{"compound": "TiRuAl2", "space_group": "F-43m", "method": "PBEsol", "bulk modulus [GPa]": 172}
{"compound": "ScAlPAs", "space_group": "P3m1", "method": "LDA", "volume [Å³/atom]": 23.6}